First-principles data

Calculations on rhombohedral SrZrF6 [#166] with HSE06 yield a calculated direct band gap of 8.61 eV and a bandgap calculated with spin–orbit coupling (SOC) of 8.60 eV.
With HSE06, we obtain for monoclinic Mn2F7 [#12] a calculated direct band gap of 2.11 eV.
Calculations on orthorhombic CsHgPdF5 [#74] with HSE06 yield a calculated direct band gap of 2.66 eV, a bandgap calculated with spin–orbit coupling (SOC) of 2.64 eV and a calculated SOC-corrected minimum direct gap of 2.64 eV.
Calculations on BiMgF5 [P21/c] with HSE06 yield a calculated direct band gap of 6.50 eV, a bandgap calculated with spin–orbit coupling (SOC) of 5.88 eV and a calculated SOC-corrected minimum direct gap of 5.97 eV.